Computed values

Q: What does DFT (PBEsol) give for the band of the antisymmetric deformation of CH3 bonded to Si (4 modes per cell) at the reacting site after the step O-H* + SiMe3Cl → O-SiMe2Cl* + CH4 on amorphous SiO2 slab bearing 4.1 OH per square nanometer of surface (1.5 nm² cell) (remark: not checked against measurements; one small patch, and a learned potential made the glass; the product may have lower forms; rough, from few k-points)?
A: The total in-plane IR intensity per cell (both components added) is 14 km/mol.

Task: estimate the r2SCAN+rVV10 result for the band of the antisymmetric Si-H stretch of SiH2 bonded to two Ge (one mode per cell) at the reacting site after the step SiH2(g) → SiH2* (at the two atoms of one dimer (bare Ge and bare Ge)) on clean Si(001)-2×1 (2.4 nm² cell) (remark: not checked against measurements; this method's intensities are noisy on Si and Ge, and weak ones by twofold or more; the product may have lower forms).
Answer: infrared band strength per cell for out-of-plane polarisation 0.3 km/mol